At the DFT-PBEsol level, Ru2CuAl3 (Cmmm) shows a lowest optical phonon at the zone centre (negative if imaginary) of 131.7 cm⁻¹.
According to GAM, Mg3NP (Pm-3m) has a volume of 14.6 Å³ per atom.
According to GFN1-xTB (tight binding), NbSi3CGe3 (Pmm2) has a volume of 19.8 Å³ per atom.
At the DFT-HSE06 level, Ba2TlSbO6 (I4/m) shows a lattice constant a of 5.901 Å, a lattice constant c of 8.486 Å, a density of 7.831 g/cm³, a mean distance to the nearest neighbour of 2.170 Å, a shortest distance from O to its first shell of neighbours of 1.986 Å and a longest distance from O to its first shell of neighbours of 2.224 Å.